formula & symmetry & functional & result \\
\hline
Li3Pm2DyS6 & C2/m & r2SCAN meta-GGA & out-of-plane hole effective mass (⊥ ab) 0.45 mₑ; m_h* along b 2.3 mₑ; hole effective mass along [100] 2.4 mₑ \\
ZrCoIrGa & F-43m & r2SCAN meta-GGA & fractional change in magnetic moment per fractional change in volume 1.08; bulk modulus −V(∂P/∂V) 187 GPa \\
C10H14O5 & P-1 & r²SCAN+rVV10 & V/N 8.5 Å3/atom \\
Cd2Cr2O7 & P-1 & r²SCAN+U & number of 4d electrons per cadmium atom in filled states 9.9; occupied Cd 4d band center relative to the valence band maximum -7.70 eV; number of 3d electrons per chromium atom in filled states 3.9; occupied Cr 3d band center relative to the valence band maximum -4.63 eV; number of 2p electrons per oxygen atom in filled states 4.9; occupied O 2p band center relative to the valence band maximum -3.93 eV \\